Formula, Symmetry, Method, Largest local moment [μB], Saturation magnetisation μ_0M_s [T], Energetic preference for ferromagnetism over the lowest-lying alternative ordering [meV per magnetic atom]
LiVF₃, "Fddd, orthorhombic", r2SCAN+rVV10, 2.15, 0.00, -164